{"compound": "Na2AgAsO4", "space_group": "No. 82", "method": "BEEF-vdW", "orientationally averaged effective hole mass (harmonic average) [m0]": 2.552}
{"compound": "Ca3NbVO8 (calcium niobium vanadium oxide)", "space_group": "No. 8", "method": "r2SCAN+D3(BJ)", "remark": "doubtful", "orientationally averaged effective hole mass (harmonic average) [m0]": 2.537}
{"compound": "LiCuAl2Te4 (lithium copper aluminum telluride)", "space_group": "No. 82", "method": "MS0", "orientationally averaged effective hole mass (harmonic average) [m0]": 0.453}
{"compound": "Li-Hf-Pt-Ga compound LiHfPtGa", "space_group": "No. 216", "method": "WC", "orientationally averaged effective hole mass (harmonic average) [m0]": 0.632}
{"compound": "Zn2BiSbO6", "space_group": "No. 148", "method": "r2SCAN+rVV10", "orientationally averaged effective hole mass (harmonic average) [m0]": 1.207}
{"compound": "MgHfF6", "space_group": "Fm-3m", "method": "DFT-LDA", "remark": "doubtful", "orientationally averaged effective hole mass (harmonic average) [m0]": 3.307}
{"compound": "CaMg3Ta2N6 (calcium magnesium tantalum nitride)", "space_group": "No. 1", "method": "DFT (r2SCAN)", "remark": "doubtful", "orientationally averaged effective hole mass (harmonic average) [m0]": 2.465}
{"compound": "AlB4N5", "space_group": "No. 82", "method": "DFT (PBEsol)", "orientationally averaged effective hole mass (harmonic average) [m0]": 0.596, "G_VRH [GPa]": 268.6, "E_VRH [GPa]": 635.0, "second-order elastic constant C11 [GPa]": 646.5, "second-order elastic constant C12 [GPa]": 145.8}
{"compound": "CsLiTeCl6", "space_group": "No. 149", "method": "DFT-LDA", "remark": "doubtful", "orientationally averaged effective hole mass (harmonic average) [m0]": 5.698}
{"compound": "calcium hexafluoroplumbate(IV)", "space_group": "No. 148", "method": "DFT (PBEsol)", "remark": "doubtful", "orientationally averaged effective hole mass (harmonic average) [m0]": 8.496}
{"compound": "CsGeSbBr6", "space_group": "No. 149", "method": "DFT (r2SCAN)", "remark": "doubtful", "orientationally averaged effective hole mass (harmonic average) [m0]": 4.598}
{"compound": "CdZn3SeTe3", "space_group": "No. 25", "method": "PBEsol+SOC", "orientationally averaged effective hole mass (harmonic average) [m0]": 0.116}
{"compound": "Cs2ZnGeTe4", "space_group": "No. 121", "method": "r2SCAN+SOC", "orientationally averaged effective hole mass (harmonic average) [m0]": 0.480}
{"compound": "CsZn4P2As", "space_group": "No. 123", "method": "mTASK", "orientationally averaged effective hole mass (harmonic average) [m0]": 0.409}
{"compound": "SrZnW2O8 (strontium zinc tungsten oxide)", "space_group": "No. 82", "method": "DFT-LDA", "remark": "doubtful", "orientationally averaged effective hole mass (harmonic average) [m0]": 2.110}
{"compound": "Mg2Zn3S2Te3", "space_group": "No. 160", "method": "r2SCAN+rVV10", "orientationally averaged effective hole mass (harmonic average) [m0]": 0.325}